H-terminated Ge(110) (one H per surface Ge atom), etch step H(g) → H (on the site's own Ge), with the surface's Ge-Ge parted (the first reaction of H• near the Ge-Ge chain bond of (*Ge)(*GeH)2GeH), lateral cell size: 1.36 nm² by r2SCAN+rVV10 -> length of the newly formed Ge–H bond in the product 1.54 Å